Simulation summary

When the (110) surface of SnGeO4 in I41md (7.0 Å film) is calculated with PBE, the mean NN distance is 1.908 angstrom, the slab thickness between the outermost nuclei is 6.724 angstrom and the minimum nearest-neighbour distance is 1.823 angstrom.
We ran PBEsol on the ordered Hf0.5Zr0.5C (010) surface in Pmmn (9.3 Å film) and found that its workfunction is 4.02 eV.
We ran LDA on the Al4YN5 (100) surface in C2/m (13.0 Å film) (remark: doubtful: the gap is so narrow that the bands may be crossed or inverted) and found that its computed energy band gap is 0.08 eV.
We ran PBE on substitutional Mg on the Na site (site 1 of 3) in ordered NaCl0.75Br0.25 in Immm (under -0.75% of biaxial strain in the (100) plane, 25% Mg) (remark: doubtful) and found that its total spin moment per cell is 0.150 Bohr magnetons and its largest on-site spin moment is 0.033 Bohr magnetons.